Simulation summary

1. Ag3TaSSe3 [R3m], -2.25% biaxial strain in the (0001) plane: DD-RSH-CAM calculated band gap 3.2 eV
2. Au2CdSnS4 [I-42m]: PBEsol calculated band gap 0.0 eV